Pca2_1 ZrO₂ (001) slab in vacuum (8 cation layers), spontaneous polarization along c, positive termination takes up 1 OH⁻ and negative termination 1 H⁺, both per 27 Å² by r2SCAN+rVV10 (remark: not checked against measurements) -> mean bond length in cation layer 1 (counted from the polarization's positive face) 2.094 Å, mean bond length in cation layer 2 (counted from the polarization's positive face) 2.152 Å, mean bond length in cation layer 3 (counted from the polarization's positive face) 2.150 Å, mean bond length in cation layer 4 (counted from the polarization's positive face) 2.150 Å, mean bond length in cation layer 5 (counted from the polarization's positive face) 2.149 Å, mean bond length in cation layer 6 (counted from the polarization's positive face) 2.149 Å
free-standing (1̄01) slab of monoclinic (P21/c) HfO₂ with 8 cation layers, no adsorbates by r2SCAN+rVV10 (remark: not checked against measurements) -> mean bond length in cation layer 1 (counted from the surface, mean of both faces) 2.064 Å, mean bond length in cation layer 2 (counted from the surface, mean of both faces) 2.122 Å, mean bond length in cation layer 3 (counted from the surface, mean of both faces) 2.130 Å, mean bond length in cation layer 4 (counted from the surface, mean of both faces) 2.126 Å
unsupported (111) nanosheet comprising 3 cationic layers of orthorhombic Pbcn-Hf₀.₅Zr₀.₅O₂, hkl relative to a 4.9 Å × 5.7 Å × 5.2 Å cell, alternating Hf and Zr cation planes, unpassivated by r2SCAN+rVV10 (remark: not checked against measurements; it may have no barrier to the lower form; only metastable) -> mean bond length in cation layer 1 (counted from the face with the higher vacuum level) 2.050 Å, mean bond length in cation layer 2 (counted from the face with the higher vacuum level) 2.086 Å, mean bond length in cation layer 3 (counted from the face with the higher vacuum level) 2.055 Å